DFT results

We ran rev-vdW-DF2 on I replacing Te (I(Te)) in W4SSe6Te in P3m1 (site fraction 1/4) and found that its substitutional energy is 0.8 eV.
When the (101) surface plane of Fe5Al4Si in P4/mmm (film thickness 8.3 Å) is calculated with DFT (PBEsol) (remark: doubtful), the vacuum work function is 4.1 eV.